[HSE] FeInO3 (C2/m): calculated bandgap = 3.8 eV
[HSE] SmMn₂InSi₂O₁₀ (No. 5) (remark: 4f levels left out): calculated bandgap = 3.5 eV
[HSE] wurtzite-derived CdGeN₂: calculated bandgap = 2.3 eV
[GGA-PBEsol] Zr-Ta-Fe compound Zr₂TaFe₆ (No. 164): calculated bandgap = 0.0 eV
[r²SCAN] W-Ga compound W₅Ga (No. 129), spin-paired calculation: calculated bandgap = 0.0 eV
[r2SCAN+rVV10] BaHgSnTe₄ (barium mercury tin telluride) (No. 43): calculated bandgap = 0.8 eV
[HSE] orthorhombic MgSiN₂: calculated bandgap = 5.5 eV; vs measured: band gap = 5.6 eV (X-ray emission and absorption)
[HSE] ordered Cd₀.₂Zn₀.₈Te (No. 119): calculated bandgap = 2.0 eV
[vdW-DF3-opt2] LiSr₂BiTe (lithium strontium bismuth telluride) (No. 129): calculated bandgap = 0.4 eV
[HSE] Cd₄MnFe₄Al₆S₂₀ (No. 5): calculated bandgap = 2.1 eV
[r²SCAN] Sr₂AgF₇ (strontium silver fluoride) (No. 140): calculated bandgap = 0.2 eV
[HSE] full-Heusler Fe₂TiGe (No. 225): calculated bandgap = 1.8 eV
[HSE] rock-salt CrSe (Fm-3m): calculated bandgap = 0.0 eV
[r²SCAN] Y5RuRh4H30 (C2/m): calculated bandgap = 0.0 eV
[r2SCAN+rVV10] Al2SbAs (P-4m2): calculated bandgap = 1.0 eV
[HSE] NaBa₂BrO₆ (No. 225): calculated bandgap = 2.8 eV
[r2SCAN+U] Li2MnC2O7F (P-1): calculated bandgap = 1.9 eV
[HSE] Y₂BeAl₂O₇ (yttrium beryllium aluminum oxide) (No. 113): calculated bandgap = 5.9 eV
[r²SCAN] Ir₄Si₃ (iridium silicide) (No. 230): calculated bandgap = 0.0 eV
[r2SCAN+rVV10] HfTa₂O₇ (hafnium tantalum oxide) (No. 62): calculated bandgap = 3.7 eV
[HSE] Si₂O₃NH (No. 166): calculated bandgap = 5.9 eV
[r2SCAN+U] SrV₂O₄Se₂ (No. 1): calculated bandgap = 0.9 eV
[r²SCAN] CaRu₂Se₅ (calcium ruthenium selenide) (No. 2): calculated bandgap = 0.7 eV
[r²SCAN] Fe₃Ni₂Si₃ (iron nickel silicide) (No. 193): calculated bandgap = 0.0 eV